{"formula": "MgPd6Bi", "sg": "P4/mmm", "xc": "r²SCAN", "avg. Bader charge (Mg) [e]": 1.61, "avg. Bader charge (Pd) [e]": -0.40, "avg. Bader charge (Bi) [e]": 0.76}
{"formula": "monoclinic Tl3InV2F9", "sg": "C2/m", "xc": "r2SCAN+U", "DOS at EF with SOC [per eV per atom]": 0.17}